Computed values

amorphous phase of LaAlO$_3$, one H2 molecule, at one cell's bottleneck, in a ring of 2 Al, 2 La and 4 O atoms, centred 1.79 Å from the nearest atom of the undisturbed glass, closest contact H to O 1.81 Å, at the transition state / r²SCAN+rVV10 (remark: a learned potential made the glass; for the intact gas, which may also react with the glass) / Bader charge of the molecule: -0.06 e / bond length in the molecule: 0.750 Å / largest displacement of an atom of the glass: 0.40 Å / strain energy of the glass: 0.41 eV
the gas-phase protolysis Nb(CH3O)F4 + CH3OH → Nb(CH3O)2F3 + HF / r²SCAN-D4//ωB97X-D3(BJ) (remark: the same calculation in ωB97M-V missed its lab check on transition metals' reaction enthalpies) / reaction enthalpy at 298 K: 18.2 kJ/mol
third saddle point along the reaction coordinate for Si–O cleavage by H$_2$F$_3$⁻ in water (SiO$_2$ modeled as a SiF$_3$-OSiH$_3$ cluster), 3 further explicit waters, etchant at 1 mol/L, associative path; at this point: Si-O breaks / ωB97M-V/SMD//B3LYP-D4 / Si-O Wiberg bond order (bond to the leaving group): 0.04 / intrinsic atomic orbital charge on the central Si: 2.08 e / intrinsic atomic orbital charge on the leaving O: -0.89 e
H interstitial in 2:1:2 (In:Ga:Zn) amorphous In-Ga-Zn oxide, structure 6, 161 atoms per cell, E$_F$ = E$_C$, μ = ½E(H$_2$) / HISS (remark: a learned potential made the glass; the activation energy is too high, to judge by measurements) / lowest formation energy plus long-range migration barrier (charge +1): 0.61 eV
reaction Ru(CH2CHCH2)2(cod)* → Ru(CH2CHCH2)(CH2CCH2)(cod)* + H* on Ru(0001) precovered with 7.5 O per nm², 1.59 nm² cell, cod: 1,5-cyclooctadiene / harmonic transition-state theory on optB88-vdW//rev-vdW-DF2 (remark: the same calculation in rev-vdW-DF2 missed its lab check on clean surfaces' barriers; may be too fast, as any rise to the separated fragments isn't counted) / log10 of the forward rate constant in s⁻¹ (200 °C): 2.1 / log10 of the forward rate constant in s⁻¹ (300 °C): 4.0 / log10 of the forward rate constant in s⁻¹ (400 °C): 5.3
aluminum in Fm$\bar{3}$m, substitutional Ge on the Al site at the 1/2⟨110⟩ 60° dislocation, 1/2⟨110⟩(111) slip system, dislocation line along ⟨110⟩, one defect every 8.5 Å along the dislocation / DFT-PBEsol / distance from Ge to its nearest atom (at the core): 2.74 Å / Löwdin charge of Ge (at the core): -0.08 e / distance of its best site from the core's centre: 3.2 Å / excess Voronoi volume of its best site in the clean core: 6.3 %
zinc-blende InSb in F-43m, interstitial Co / r²SCAN+rVV10 (remark: a lower state may be missing) / unpaired electrons (charge +1): 2 / local moment on the Co atom (charge +1, in its PAW sphere): 1.83 μB
In-Ga-Zn oxide (amorphous, 1:3:2 metal atomic ratio), O atom (of a hydroxyl; neighbours Zn at 2.07 Å (which has 4 O), In at 2.12 Å (5 O); H at 0.974 Å; 0.97 Å from the defect) at interstitial H (charge +1; as a hydroxyl; nearest metals Zn at 2.4 Å, Zn at 2.5 Å, In at 2.6 Å, Ga at 2.6 Å and In at 2.7 Å), smeared by 1 eV, energy axis anchored to the peak position measured for ZnO / LAK with a full core hole on r²SCAN geometries (remark: such values missed their lab check; a learned potential made the glass) / onset of the O K-edge absorption (where the cross-section reaches 0.25 Mb): 533.50 eV / centroid of the O K-edge absorption (over 528 to 548 eV): 538.88 eV / peak energy of the O K-edge absorption (1st of 2 peaks): 536.8 eV / peak energy of the O K-edge absorption (2nd of 2 peaks): 538.8 eV
pentatitanium trisilicide in P6$_3$/mcm, F bound to the Si vacancy / DFT (r2SCAN) (remark: not checked against measurements) / log10 of the vacancies per host atom needed to trap half of the F (100 °C): -3.2 / log10 of the vacancies per host atom needed to trap half of the F (400 °C): -2.3 / log10 of the vacancies per host atom needed to trap half of the F (800 °C): -1.9
ferroelectric orthorhombic hafnia, fluorine dopant on an oxygen site complexed with a carbon dopant on an oxygen site, charge 0, spin 1/2, on the O site with 3 Hf at a mean 2.10 Å and the O site with 4 Hf at a mean 2.18 Å, about C1 symmetry, nucleus: O with 3 Hf at 2.07 to 2.12 Å, 4.27 Å from the atom with the most spin / r²SCAN on HSE06 geometries (remark: this charge is never the stable one; the electron may be partly the host's own) / quadrupole coupling eQVzz/h of ¹⁷O: 1.73 MHz / net spin on the atom (in its Voronoi cell): 0.020 electrons
the reaction OCCH2CO* → CH2CO* + CO* on Ir(100) / RPBE//rev-vdW-DF2 (remark: not checked against measurements) / reaction energy (each species adsorbed separately): -1.21 eV
bare wurtzite ZnO(10-10), etch step (*Br)2(*O)2(*OH)Zn → the surface without it + ZnBr2(g) (ZnBr2 leaving; once the site has reacted with 2 HBr), 1.34 nm² cell / rev-vdW-DF2//r²SCAN+rVV10 (remark: not checked against measurements; it's only for a move to another site) / reaction energy (to the adsorbed products, before desorption): 0.13 eV
reaction HCl* → Cl* + H* on Si-terminated PtSi(011) (axes b < a < c) precovered with 10.1 Si per nm², A = 1.58 nm² / harmonic transition-state theory on rev-vdW-DF2 (remark: this method missed its lab check on clean surfaces' barriers) / log10 of the forward rate constant in s⁻¹ (200 °C): 12.2 / log10 of the forward rate constant in s⁻¹ (300 °C): 12.2 / log10 of the forward rate constant in s⁻¹ (400 °C): 12.2 / log10 of the backward rate constant in s⁻¹ (300 °C, per site at unit coverages): -0.6 / log10 of the reaction probability per collision from the gas (300 °C): -0.1
non-polar orthorhombic Hf$_{0.5}$Zr$_{0.5}$O$_2$ (space group Pbcn) doped with 12.5 cat.% Ti, Hf$_{14}$Zr$_{14}$Ti$_4$O$_{64}$ SQS supercell, one configuration, matched to the polar phase's (001) plane at -2% biaxial strain, own lowest-energy orientation / r²SCAN+rVV10 / mean Bader charge of Ti: 2.38 e / mean Bader charge of Hf: 2.73 e / mean Bader charge of Zr: 2.70 e / mean Bader charge of O: -1.34 e
titanium disilicide in Fddd, off-center S_Ti, cell axes in order of increasing length a, b, c / DFT (r2SCAN) (remark: not checked against measurements; a lower pair with a displaced host atom isn't counted; only metastable, as the same atoms are lower as a pair) / formation energy relative to that of S's most stable site (extreme Ti-rich limit, where a native defect costs no energy): 5.32 eV / formation energy relative to that of S's most stable site (extreme Si-rich limit, where a native defect costs no energy): 0.00 eV / formation energy relative to that of S's most stable site (chemical potentials midway between their two extremes): 2.57 eV
zirconium disilicide in Cmcm, osmium diffusion via vacancies, Zr-site substitution with a V_Zr partner, c < a < b setting / DFT (r2SCAN) / Bader charge of Os (at the transition state): -2.40 e / magnetic moment of Os (at the transition state): 0 μB / relaxation volume (at the transition state): 14.2 Å³ / shortest Os-Si distance (at the transition state): 2.30 Å / shortest Os-Zr distance (at the transition state): 2.68 Å